DFT results

When Nb1 O6 Pb2 Sc1 (P4/mmm) is calculated with r2SCAN (remark: doubtful), the m_h* (harmonic average over directions) is 0.498 m0.
We ran PBEsol on C5 Si3 Ti2 (P3m1) (+1% [0001] uniaxial strain) (remark: doubtful) and found that its m_h* (harmonic average over directions) is 0.824 m0.
We ran PBEsol on rutile ZnF2 (+3% [001] uniaxial strain) (remark: doubtful) and found that its m_h* (harmonic average over directions) is 3.796 m0.
We ran PBEsol on MgZn5Se6 (R3) and found that its m_h* (harmonic average over directions) is 0.299 m0.